Calculated properties

HSE06 hybrid DFT predicts that triclinic Ag2W2O7 (silver ditungstate) (P-1, #2) has a calculated band gap of 3.7 eV.
HSE06 hybrid DFT predicts that hexagonal Rb2Te2 (P-62m, #189) has a calculated band gap of 1.3 eV.